Computed values

NaBaLaCl6 (space group P3), on the lattice of NaBaLaBr6
functional: MACE-MPA-0 (machine-learned potential)
remark: without LO-TO splitting
highest-frequency Γ mode without LO–TO splitting: 187 cm^-1

ordered AgInS₀.₅Te₁.₅ (space group C2, No. 5), under 1.5 GPa
functional: GGA-PBEsol
remark: without LO-TO splitting
highest-frequency Γ mode without LO–TO splitting: 292 cm^-1